{"compound": "tetragonal W₄MnSi₂", "space_group": "I4/mcm", "method": "r2SCAN", "mean atomic volume [Å³ per atom]": 14.1}
{"compound": "tetragonal LaAl₃Te₆", "space_group": "I422", "method": "r²SCAN+rVV10", "mean atomic volume [Å³ per atom]": 33.0}